First-principles data

Calculations on the (112) face of Pt31AuS32 (Immm) with DFT (r2SCAN) yield a surface energy of 1.24 J/m².
With DFT (r2SCAN), we obtain for the (111) surface of ZrBe8Sn7As12P4 (P1) a surface energy of 0.96 J/m².
Calculations on the (31-40) surface of RbMo3S3 (P63/m) with DFT (PBEsol) yield a surface energy of 0.23 J/m².
With DFT (r2SCAN), we obtain for the (01-1) surface of Zn8Ta15MoN32 (P1) a surface energy of 1.87 J/m².
With r²SCAN+rVV10, we obtain for the (100) face of La6GaSi2 (Immm) a surface energy of 1.05 J/m².
Calculations on the (10-12) face of K6Na3AlSb4 (P63/mmc) with r²SCAN+rVV10 (remark: may be polar) yield a surface energy of 0.40 J/m².
Calculations on the (13-1) face of CdSbP (C2) with r²SCAN+rVV10 (remark: perhaps lowered by a distortion) yield a surface energy of 0.63 J/m².
Calculations on the (101) face of Cd3GaO4 (Pmn21) with DFT (r2SCAN) yield a surface energy of 0.66 J/m².
With r²SCAN+rVV10, we obtain for the (11-20) face of YRh2 (P63/mmc) a surface energy of 2.20 J/m².
Calculations on the (20-1) face of ScSb15Br48 (Cm) with r²SCAN+rVV10 yield a surface energy of 0.14 J/m².
With DFT (PBEsol), we obtain for the (0001) face of In2Ti5N3 (R-3m) a surface energy of 1.95 J/m².
With r²SCAN+rVV10, we obtain for the (01-15) face of LuPt2Cu3 (R3m) a surface energy of 2.02 J/m².
With DFT (r2SCAN), we obtain for the (201) face of Cu3VSe2S2 (Cmm2) (remark: may be polar) a surface energy of 0.63 J/m².
Calculations on the (10-10) face of BABF (P-62c) with r²SCAN+rVV10 yield a surface energy of 1.05 J/m².
With DFT (r2SCAN), we obtain for the (001) face of tetragonal double perovskite barium yttrium tantalate a surface energy of 1.14 J/m².
With DFT (r2SCAN), we obtain for the (011) face of Na2Zn(PO4)(OH) (P21/c) a surface energy of 0.57 J/m².
Calculations on the (10-11) face of MgAl10O16 (R3m) with DFT (r2SCAN) (remark: may be polar) yield a surface energy of 1.75 J/m².
With DFT (r2SCAN), we obtain for the (310) surface of Nb4WSi3 (I4/mcm) a surface energy of 2.64 J/m².
Calculations on the (001) surface of PbIBr (Pnma) with r²SCAN+rVV10 yield a surface energy of 0.28 J/m².
With DFT (r2SCAN), we obtain for the (001) face of dithallium tritelluride (C2/c) a surface energy of 0.18 J/m².
Calculations on the (110) face of Mg8Hg7CdZn16S32 (P-42m) with DFT (r2SCAN) yield a surface energy of 0.49 J/m².
Calculations on the (021) surface of TiO2-II (Pbcn) with r²SCAN+rVV10 yield a surface energy of 1.37 J/m². As measured, TiO2 (rutile, P42/mnm) has a mean surface energy of 2.2 J/m² (surface enthalpy).
Calculations on the (001) face of RhCuBe2 (P4/mmm) with DFT (r2SCAN) yield a surface energy of 2.42 J/m².
With DFT (r2SCAN), we obtain for the (102) face of Fe6CoSi (P4/mmm) a surface energy of 2.57 J/m².